| compound | space group | system | functional | remark | ρ(300 K) [uOhm cm] | observed |
|---|---|---|---|---|---|---|
| Cu<sub>3</sub>Mo<sub>3</sub>Rh<sub>2</sub> | P-4m2 | - | r²SCAN | - | 33 | - |
| Ti2CS | R3m | - | GGA-PBEsol | doubtful | 22 | Ti2CS (211 MAX phase, P63/mmc): resistivity = 52 μΩ cm (300 K) |
| CoMo<sub>2</sub> | I4/mcm | - | r²SCAN | - | 66 | - |
| Mg6LaZr | P4/mmm | - | GGA-PBEsol | - | 36 | - |
| CMgSc<sub>2</sub>Sn | P4/mmm | - | r²SCAN | doubtful | 23 | - |
| Ca<sub>2</sub>PtZn | Amm2 | - | r²SCAN | - | 17 | - |
| AuHfInZn | F-43m | - | GGA-PBEsol | doubtful: two programs disagree under PBEsol | 51 | - |
| WC-type niobium mononitride | - | -3% (10-10) biaxial strain | r²SCAN | doubtful | 19 | unstrained NbN (phase not stated): resistivity = 78 μΩ cm |
| trigonal dititanium carbide | R-3m | - | GGA-PBEsol | - | 24 | - |
| Al<sub>2</sub>NbRh<sub>4</sub>Ti | Pmm2 | - | r²SCAN | - | 101 | - |
| Al<sub>3</sub>Ru<sub>2</sub>Ta | P4mm | - | r²SCAN | - | 52 | - |
| NiSi<sub>4</sub>Ti | P4/mmm | -1.6% (100) biaxial strain | GGA-PBEsol | - | 15 | - |